Simulation summary

AgAlS2 (silver aluminium sulfide) (P3m1), +1% isotropic strain within the (10-10) plane
functional: SCAN+rVV10
energy difference ΔE with respect to the unstrained lattice: 1.808 meV per atom
avg. in-plane stress (+ = tension): 1.686 GPa

Ta3Pd2 (I4/mmm), -1% biaxial strain in the (001) plane
functional: r2SCAN+SOC
remark: doubtful
energy difference ΔE with respect to the unstrained lattice: 2.967 meV per atom

AgCuTl2S4 (I-42m), +3.6% biaxial strain in the (001) plane
functional: DFT (PBEsol)
energy difference ΔE with respect to the unstrained lattice: 8.561 meV per atom
avg. in-plane stress (+ = tension): 1.611 GPa

K2TlCl3 (Immm), +1% isotropic strain within the (100) plane
functional: r2SCAN meta-GGA
energy difference ΔE with respect to the unstrained lattice: 0.655 meV per atom
avg. in-plane stress (+ = tension): 0.325 GPa

zinc-blende boron nitride, under uniaxial strain of +2% in the [001] direction
functional: non-SCC DFTB (tight binding)
energy difference ΔE with respect to the unstrained lattice: 4.830 meV per atom
uniaxial normal stress (compression negative): 12.11 GPa

Mg2Cd3S3Se2 (R3m), +3% isotropic strain within the (0001) plane
functional: PET-MAD-S 1.6+D3(BJ) (machine-learned potential)
energy difference ΔE with respect to the unstrained lattice: 13.13 meV per atom
avg. in-plane stress (+ = tension): 2.704 GPa

wurtzite CdSe (P63mc), +2% uniaxial strain along [1-100]
functional: BEEF-vdW
energy difference ΔE with respect to the unstrained lattice: 1.264 meV per atom
uniaxial normal stress (compression negative): 0.771 GPa

Ag2TlBiCl6 (R3), +2% isotropic strain within the (0001) plane
functional: DFT (PBEsol)
energy difference ΔE with respect to the unstrained lattice: 1.852 meV per atom
avg. in-plane stress (+ = tension): 0.555 GPa